Computed values

| Formula | Symmetry | Theory | Formation energy from the elements [eV per atom] |
|---|---|---|---|
| FeCo₂NiB₄ | Pmm2 | r²SCAN | -0.3 |